First-principles data

Calculations on gaseous ZrCl3(SMe) (name: trichloro(methanethiolato)zirconium) with ωB97M-V//ωB97X-D3(BJ) (remark: not checked against measurements) yield a vertical ionization energy of 9.81 eV, an adiabatic IE of 9.21 eV, a vertical electron affinity (VEA) of 1.02 eV, an adiabatic electron affinity EA_ad of 1.58 eV and a vertical detachment energy (VDE) of the anion of 2.01 eV.
Calculations on gaseous [LiCl]2 (name: lithium chloride dimer) with r²SCAN-D4//ωB97X-D3(BJ) (remark: not checked against measurements) yield a vertical ionization energy of 10.05 eV and an adiabatic IE of 9.13 eV.
With ωB97M-V//ωB97X-D3(BJ), we obtain for gaseous PtBr (name: platinum monobromide) (remark: not checked against measurements; includes a large, rough spin-orbit shift) a vertical ionization energy of 9.32 eV.
Calculations on gaseous Rh(CO)(CNMe) (name: carbonyl(methyl isocyanide)rhodium) with ωB97M-V//ωB97X-D3(BJ) (remark: not checked against measurements) yield a vertical ionization energy of 6.83 eV.
With B2GP-PLYP-D3(BJ)//ωB97X-D3(BJ), we obtain for gaseous Mo(PhEt)2 (name: bis(ethylbenzene)molybdenum) (remark: not checked against measurements) a vertical ionization energy of 5.31 eV and an adiabatic IE of 5.34 eV.
Calculations on gaseous SH(OEt) (name: ethoxohydridosulfur) with B2GP-PLYP-D3(BJ)//ωB97X-D3(BJ) (remark: not checked against measurements) yield a vertical ionization energy of 9.34 eV, an adiabatic IE of 8.57 eV, an adiabatic electron affinity EA_ad of 0.27 eV and a vertical detachment energy (VDE) of the anion of 2.47 eV.
With r²SCAN-D4//ωB97X-D3(BJ), we obtain for gaseous GaH2F (name: fluorodihydridogallium) (remark: this method's mean absolute error is over its lab check's limit) a vertical ionization energy of 11.36 eV.
With PBE0-D3(BJ)//ωB97X-D3(BJ), we obtain for gaseous AlHI2 (name: hydridodiiodoaluminium) a vertical ionization energy of 9.42 eV and an adiabatic IE of 9.23 eV.
Calculations on gaseous Si2 (name: disilicon) with PBE0-D3(BJ)//ωB97X-D3(BJ) (remark: not checked against measurements) yield a vertical ionization energy of 7.87 eV, a vertical electron affinity (VEA) of 1.99 eV and a vertical detachment energy (VDE) of the anion of 2.08 eV.
Calculations on gaseous InMe2(NEtMe) (name: (ethylmethylamido)dimethylindium) with r²SCAN-D4//ωB97X-D3(BJ) (remark: not checked against measurements) yield a vertical ionization energy of 7.20 eV, an adiabatic IE of 6.64 eV, an adiabatic electron affinity EA_ad of 0.47 eV and a vertical detachment energy (VDE) of the anion of 1.10 eV.
With r²SCAN-D4//ωB97X-D3(BJ), we obtain for gaseous SnMe3(NEt2) (name: (diethylamido)trimethyltin) (remark: not checked against measurements) a vertical ionization energy of 7.14 eV and an adiabatic IE of 6.63 eV.
With ωB97M-V//ωB97X-D3(BJ), we obtain for gaseous Zn(OEt) (name: ethoxozinc) (remark: not checked against measurements) a vertical ionization energy of 8.33 eV, a vertical electron affinity (VEA) of 1.46 eV, an adiabatic electron affinity EA_ad of 1.72 eV and a vertical detachment energy (VDE) of the anion of 1.94 eV.
Calculations on gaseous TiCp(OH) (name: (cyclopentadienyl)(hydroxo)titanium) with CCSD(T)//ωB97X-D3(BJ) (remark: not checked against measurements) yield a vertical ionization energy of 6.24 eV and an adiabatic IE of 6.11 eV.
Calculations on gaseous HfCl(NMe2)3 (name: chlorotris(dimethylamido)hafnium) with B2GP-PLYP-D3(BJ)//ωB97X-D3(BJ) (remark: not checked against measurements) yield a vertical ionization energy of 8.16 eV and an adiabatic IE of 7.43 eV.
With ωB97M-V//ωB97X-D3(BJ), we obtain for gaseous RuCp(dmpd) (name: (cyclopentadienyl)(2,4-dimethylpentadienyl)ruthenium) (remark: not checked against measurements) a vertical ionization energy of 7.05 eV and an adiabatic IE of 6.62 eV.
Calculations on gaseous MeCN (name: acetonitrile) with CCSD(T)//ωB97X-D3(BJ) yield a vertical ionization energy of 12.59 eV and an adiabatic IE of 12.14 eV.